Calculated properties

r2SCAN+rVV10 run on C₁₅H₁₅NO [P2₁] finished: mean Bader charge (C) = 0.03 e, mean Bader charge (H) = 0.12 e, mean Bader charge (O) = -1.20 e, mean Bader charge (N) = -1.04 e
r2SCAN+rVV10 run on C₁₈H₁₃BrSe [P1̄] finished: mean Bader charge (C) = -0.05 e, mean Bader charge (H) = 0.05 e, mean Bader charge (Se) = 0.32 e, mean Bader charge (Br) = -0.10 e
DFT-r2SCAN run on CsK₂ScP₂O₈ [P3̄m1] finished: mean Bader charge (Cs) = 0.88 e, mean Bader charge (K) = 0.87 e, mean Bader charge (Sc) = 2.21 e, mean Bader charge (P) = 3.86 e, mean Bader charge (O) = -1.57 e
DFT-r2SCAN run on Yb₂Te₄O₁₁ [C2/c] finished: mean Bader charge (Yb) = 2.25 e, mean Bader charge (Te) = 2.36 e, mean Bader charge (O) = -1.27 e
DFT-r2SCAN run on CuPd₈ [I4/mmm] finished: mean Bader charge (Pd) = -0.04 e, mean Bader charge (Cu) = 0.31 e
DFT-r2SCAN run on PtTe [Cmcm] finished: mean Bader charge (Pt) = -0.41 e, mean Bader charge (Te) = 0.41 e
DFT-r2SCAN run on Sn₂GaAu₄Sb [P2/m] finished: mean Bader charge (Au) = -0.69 e, mean Bader charge (Ga) = 0.63 e, mean Bader charge (Sn) = 0.80 e, mean Bader charge (Sb) = 0.56 e
r2SCAN+rVV10 run on Rb₂SiBr₆ [Fm3̄m] finished: mean Bader charge (Rb) = 0.86 e, mean Bader charge (Si) = 2.36 e, mean Bader charge (Br) = -0.68 e
DFT-r2SCAN run on CuCe₂LiO₂Te₂ [P4̄m2] finished: mean Bader charge (Li) = 0.87 e, mean Bader charge (Ce) = 2.00 e, mean Bader charge (Cu) = 0.14 e, mean Bader charge (O) = -1.34 e, mean Bader charge (Te) = -1.16 e
DFT-r2SCAN run on Y3Ga12Al [P4/mmm] finished: mean Bader charge (Y) = 1.51 e, mean Bader charge (Ga) = -0.44 e, mean Bader charge (Al) = 0.81 e
DFT-r2SCAN run on Sc6RuPt5 [Cmmm] finished: mean Bader charge (Sc) = 1.65 e, mean Bader charge (Ru) = -1.33 e, mean Bader charge (Pt) = -1.72 e
r2SCAN+U run on Cu₂BiNaF₈ [I422] finished: mean Bader charge (Na) = 0.91 e, mean Bader charge (Bi) = 2.30 e, mean Bader charge (Cu) = 1.42 e, mean Bader charge (F) = -0.76 e
DFT-r2SCAN run on Eu2Sc2Sn2O [I4/mmm] finished: mean Bader charge (Eu) = 1.27 e, mean Bader charge (Sc) = 1.54 e, mean Bader charge (Sn) = -2.06 e, mean Bader charge (O) = -1.51 e
DFT-r2SCAN run on Ru₂LaNaO₈ [P1] finished: mean Bader charge (Na) = 0.90 e, mean Bader charge (La) = 2.26 e, mean Bader charge (Ru) = 2.19 e, mean Bader charge (O) = -0.94 e
DFT-r2SCAN run on GaZn₁₄Ag [Amm2] finished: mean Bader charge (Ag) = -0.34 e, mean Bader charge (Zn) = 0.02 e, mean Bader charge (Ga) = 0.04 e
r2SCAN+rVV10 run on UI2Br2 [C2/c] finished: mean Bader charge (U) = 2.09 e, mean Bader charge (I) = -0.45 e, mean Bader charge (Br) = -0.59 e
DFT-r2SCAN run on Fe₃ScB₂ [P6/mmm] finished: mean Bader charge (Sc) = 1.60 e, mean Bader charge (Fe) = -0.01 e, mean Bader charge (B) = -0.78 e
r2SCAN+U run on PuLu₂O₆ [Immm] finished: mean Bader charge (Lu) = 2.26 e, mean Bader charge (Pu) = 2.70 e, mean Bader charge (O) = -1.20 e
r2SCAN+rVV10 run on USr₂S₄ [Pbam] finished: mean Bader charge (Sr) = 1.54 e, mean Bader charge (U) = 2.14 e, mean Bader charge (S) = -1.30 e
r2SCAN+rVV10 run on ZrBi₃Rb₃S₈ [R3̄m] finished: mean Bader charge (Rb) = 0.81 e, mean Bader charge (Bi) = 1.40 e, mean Bader charge (Zr) = 2.21 e, mean Bader charge (S) = -1.11 e
r2SCAN+rVV10 run on Eu4Sb2O [I4/mmm] finished: mean Bader charge (Eu) = 1.30 e, mean Bader charge (Sb) = -1.88 e, mean Bader charge (O) = -1.45 e
DFT-r2SCAN run on Pb2B5O9I [Pnn2] finished: mean Bader charge (Pb) = 1.40 e, mean Bader charge (B) = 2.43 e, mean Bader charge (O) = -1.61 e, mean Bader charge (I) = -0.48 e
DFT-r2SCAN run on Tb₂GeB₂O₈ [Pbcn] finished: mean Bader charge (Tb) = 2.27 e, mean Bader charge (Ge) = 2.48 e, mean Bader charge (B) = 2.42 e, mean Bader charge (O) = -1.48 e
DFT-r2SCAN run on ordered CaIn₀.₅Al₀.₅ [P4/mmm] finished: mean Bader charge (Ca) = 1.29 e, mean Bader charge (In) = -1.33 e, mean Bader charge (Al) = -1.26 e
DFT-r2SCAN run on TaZrCeN₃ [P2₁/m] finished: mean Bader charge (Ce) = 1.73 e, mean Bader charge (Zr) = 1.99 e, mean Bader charge (Ta) = 1.64 e, mean Bader charge (N) = -1.79 e
r2SCAN+rVV10 run on Rb4Ge(P2S6)2 [C2/c] finished: mean Bader charge (Rb) = 0.84 e, mean Bader charge (Ge) = 1.39 e, mean Bader charge (P) = 1.47 e, mean Bader charge (S) = -0.89 e
DFT-r2SCAN run on Ga₃Sm₅ [P4/ncc] finished: mean Bader charge (Sm) = 1.10 e, mean Bader charge (Ga) = -1.83 e
DFT-r2SCAN run on tetragonal perovskite TaSrO₂N finished: mean Bader charge (Sr) = 1.59 e, mean Bader charge (Ta) = 2.85 e, mean Bader charge (O) = -1.36 e, mean Bader charge (N) = -1.71 e
r2SCAN+rVV10 run on Rb4AgCl6 [P4/mnc] finished: mean Bader charge (Rb) = 0.85 e, mean Bader charge (Ag) = 0.81 e, mean Bader charge (Cl) = -0.70 e
DFT-r2SCAN run on Pt₅RhY₂ [Pbam] finished: mean Bader charge (Y) = 1.78 e, mean Bader charge (Rh) = -0.31 e, mean Bader charge (Pt) = -0.65 e
r2SCAN+rVV10 run on Np₂MnNa₃Te₆ [C2/m] finished: mean Bader charge (Na) = 0.85 e, mean Bader charge (Mn) = 1.06 e, mean Bader charge (Np) = 1.68 e, mean Bader charge (Te) = -1.16 e
DFT-r2SCAN run on GaZn₅Ni₄ [C2/m] finished: mean Bader charge (Ni) = -0.31 e, mean Bader charge (Zn) = 0.19 e, mean Bader charge (Ga) = 0.30 e